Simulation summary

| Formula | System | Functional | Remark | Result |
|---|---|---|---|---|
| W at the Σ11 (332)[1-10] STGB in bcc Mo | Mo-site substitution at the loosest site, GB area per solute 0.93 nm² | r2SCAN | this method missed its lab check | E_seg relative to a substitutional site in bulk Mo (negative if bound) 0.12 eV |
| S substituting for Al at the coincidence interface of NiAl(110) with bcc Ta(110) | one solute per 0.70 nm² of interface, lattice-matched at 2:3 surface cells with a 0° twist, mismatch strain of 0.1% and 0.1% taken up by Ta | RPBE | the same calculation in r2SCAN missed its lab check; an idealized interface, with no sites tried inside the Ta; the conductor would break within itself first | solute-induced change in the work of separation per solute atom in the Rice-Wang model, solute on the Ta side after fracture (negative = embrittling) -2.21 eV |